Calculated properties

VPt8, (110) film, about 12 Å thick, with Pd for the outermost Pt
functional: GGA-PBEsol
mean nearest-neighbour (NN) spacing: 2.668 Å
vertical distance between the top and bottom atoms: 9.577 Å
substituent–host nearest-neighbor distance in the film: 2.650 Å

MnFeAl₄ [P4/mmm], (101) surface plane, thickness t = 11.3 Å
functional: GGA-PBEsol
remark: doubtful
mean nearest-neighbour (NN) spacing: 2.487 Å
z_max − z_min of the slab's atomic positions: 10.39 Å
separation of the closest pair of atoms: 2.427 Å

HfTi₂Se, film with its surfaces parallel to the (110) planes, about 10 Å thick, orientation given in the ordered crystal's axes, with manganese in place of the outermost titanium
functional: GGA-PBEsol
mean nearest-neighbour (NN) spacing: 2.546 Å
vertical distance between the top and bottom atoms: 8.506 Å
substituent–host nearest-neighbor distance in the film: 2.390 Å

SrZnSn2 [P21/m], (010) surface, 4.5 Å film
functional: r²SCAN
mean nearest-neighbour (NN) spacing: 2.825 Å
z_max − z_min of the slab's atomic positions: 2.679 Å
separation of the closest pair of atoms: 2.645 Å

K₂NaZnF₆ [Fm-3m], (110) surface plane, thickness t = 5.9 Å
functional: r²SCAN
mean nearest-neighbour (NN) spacing: 2.102 Å
z_max − z_min of the slab's atomic positions: 5.101 Å
separation of the closest pair of atoms: 1.885 Å

Ca₂Ir₂Ga [Immm], (100) surface plane, thickness t = 6.0 Å
functional: r²SCAN
mean nearest-neighbour (NN) spacing: 2.667 Å
z_max − z_min of the slab's atomic positions: 4.314 Å
separation of the closest pair of atoms: 2.458 Å

ScOsGe [P-62m], (10-10) surface plane, thickness t = 6.0 Å
functional: r²SCAN
mean nearest-neighbour (NN) spacing: 2.560 Å
z_max − z_min of the slab's atomic positions: 4.606 Å
separation of the closest pair of atoms: 2.443 Å

Ca₂RhAl₃ [P6₃/mmc], (10-10) surface plane, thickness t = 4.8 Å
functional: r²SCAN
mean nearest-neighbour (NN) spacing: 2.785 Å
z_max − z_min of the slab's atomic positions: 3.444 Å
separation of the closest pair of atoms: 2.593 Å

MgPt₅Al₂ [I4/mmm], (100) surface plane, thickness t = 8.0 Å
functional: r²SCAN
mean nearest-neighbour (NN) spacing: 2.554 Å
z_max − z_min of the slab's atomic positions: 6.452 Å
separation of the closest pair of atoms: 2.459 Å

MgAgCu [P4/nmm], (001) surface plane, thickness t = 10.0 Å
functional: r²SCAN
mean nearest-neighbour (NN) spacing: 2.670 Å
z_max − z_min of the slab's atomic positions: 8.039 Å
separation of the closest pair of atoms: 2.457 Å

CdSe [Pmmn], (100) surface plane, thickness t = 10.8 Å
functional: HSE06
mean nearest-neighbour (NN) spacing: 2.623 Å
z_max − z_min of the slab's atomic positions: 9.044 Å
separation of the closest pair of atoms: 2.574 Å

Co₃CuAl₄ [P4/mmm], (110) surface plane, thickness t = 8.0 Å
functional: r²SCAN
mean nearest-neighbour (NN) spacing: 2.423 Å
z_max − z_min of the slab's atomic positions: 6.164 Å
separation of the closest pair of atoms: 2.360 Å

Sc₅GeS₅, film with its surfaces parallel to the (100) planes, about 11 Å thick, orientation given in the ordered crystal's axes, with yttrium in place of the outermost scandium
functional: GGA-PBEsol
mean nearest-neighbour (NN) spacing: 2.580 Å
vertical distance between the top and bottom atoms: 9.816 Å
substituent–host nearest-neighbor distance in the film: 2.573 Å

MgSn₂As₂ [R-3m], (11-20) surface plane, thickness t = 6.1 Å
functional: r²SCAN
mean nearest-neighbour (NN) spacing: 2.661 Å
z_max − z_min of the slab's atomic positions: 3.946 Å
separation of the closest pair of atoms: 2.632 Å

Te₂Se [R3m], two-dimensional crystal, 1L
functional: r2SCAN+D3(BJ)
mean nearest-neighbour (NN) spacing: 2.886 Å
vertical distance between the top and bottom atoms: 3.446 Å
lattice constant a: 4.068 Å

Sc2HfNiCu2Al3 [Amm2], (010) surface, 17.9 Å film
functional: r²SCAN
mean nearest-neighbour (NN) spacing: 2.571 Å
z_max − z_min of the slab's atomic positions: 16.71 Å
separation of the closest pair of atoms: 2.437 Å

MnGe4Se5 [I4], (100) surface, 8.7 Å film
functional: GGA-PBEsol
mean nearest-neighbour (NN) spacing: 2.580 Å
z_max − z_min of the slab's atomic positions: 7.785 Å
separation of the closest pair of atoms: 2.552 Å

Ba2Se3 [I41md], (110) surface, 8.6 Å film
functional: HSE06
mean nearest-neighbour (NN) spacing: 2.843 Å
z_max − z_min of the slab's atomic positions: 8.738 Å
separation of the closest pair of atoms: 2.378 Å

Mg7Sn [I4/mmm], (100) surface, 6.7 Å film
functional: r²SCAN
mean nearest-neighbour (NN) spacing: 3.041 Å
z_max − z_min of the slab's atomic positions: 4.695 Å
separation of the closest pair of atoms: 3.001 Å

HfTi₂C₃ [I4/mmm], (100) surface plane, thickness t = 9.4 Å
functional: r²SCAN
mean nearest-neighbour (NN) spacing: 2.118 Å
z_max − z_min of the slab's atomic positions: 7.933 Å
separation of the closest pair of atoms: 2.044 Å

Y₃GeC [Cmcm], (100) surface plane, thickness t = 3.7 Å
functional: r²SCAN
mean nearest-neighbour (NN) spacing: 2.410 Å
z_max − z_min of the slab's atomic positions: 2.630 Å
separation of the closest pair of atoms: 2.203 Å

Zr2Ni2GaSb [I-42d], (110) surface, 10.5 Å film
functional: r²SCAN
mean nearest-neighbour (NN) spacing: 2.507 Å
z_max − z_min of the slab's atomic positions: 8.934 Å
separation of the closest pair of atoms: 2.460 Å

Ir₅Rh₄Co [P4/mmm], (101) surface plane, thickness t = 10.6 Å
functional: GGA-PBEsol
mean nearest-neighbour (NN) spacing: 2.576 Å
z_max − z_min of the slab's atomic positions: 9.809 Å
separation of the closest pair of atoms: 2.484 Å

TiMnSb [P4/nmm], (100) surface, 4.1 Å film
functional: GGA-PBEsol
mean nearest-neighbour (NN) spacing: 2.234 Å
z_max − z_min of the slab's atomic positions: 2.578 Å
separation of the closest pair of atoms: 2.067 Å

LaZnAl [C2/m], (110) surface plane, thickness t = 15.8 Å
functional: r²SCAN
mean nearest-neighbour (NN) spacing: 2.777 Å
z_max − z_min of the slab's atomic positions: 14.43 Å
separation of the closest pair of atoms: 2.506 Å

CaIr₂In₇ [I4/mmm], (100) surface plane, thickness t = 4.6 Å
functional: r²SCAN
mean nearest-neighbour (NN) spacing: 2.738 Å
z_max − z_min of the slab's atomic positions: 2.979 Å
separation of the closest pair of atoms: 2.590 Å

ZrSeTe [P6₃mc], two-dimensional crystal, 3 layers thick
functional: r2SCAN+D3(BJ)
mean nearest-neighbour (NN) spacing: 2.760 Å
vertical distance between the top and bottom atoms: 16.55 Å
average interlayer spacing: 6.614 Å

Ta₅W₂ [R-3m], (0001) surface plane, thickness t = 19.5 Å
functional: r²SCAN
mean nearest-neighbour (NN) spacing: 2.718 Å
z_max − z_min of the slab's atomic positions: 18.21 Å
separation of the closest pair of atoms: 2.603 Å

PtPd₃Ni₄ [I4/mmm], (100) surface plane, thickness t = 3.8 Å
functional: r²SCAN
mean nearest-neighbour (NN) spacing: 2.507 Å
z_max − z_min of the slab's atomic positions: 2.507 Å
separation of the closest pair of atoms: 2.472 Å

NiBi₂O₆ [P4₂/mnm], (001) surface plane, thickness t = 14.7 Å
functional: GGA-PBEsol
mean nearest-neighbour (NN) spacing: 1.965 Å
z_max − z_min of the slab's atomic positions: 12.90 Å
separation of the closest pair of atoms: 1.815 Å

Pt₂NiCu₃ [I4₁/amd], (001) surface plane, thickness t = 22.0 Å
functional: r²SCAN
mean nearest-neighbour (NN) spacing: 2.560 Å
z_max − z_min of the slab's atomic positions: 20.09 Å
separation of the closest pair of atoms: 2.533 Å

LaAuGaAl2 [Imm2], (100) surface, 6.5 Å film
functional: r²SCAN
mean nearest-neighbour (NN) spacing: 2.711 Å
z_max − z_min of the slab's atomic positions: 4.691 Å
separation of the closest pair of atoms: 2.464 Å